{"formula": "TiNbRu3Ga", "sg": "Amm2", "case": "-1.5% uniaxial strain along [001]", "xc": "PET-OMat-S (machine-learned potential)", "remark": "without LO-TO splitting", "ω_max(Γ) [cm-1]": 271}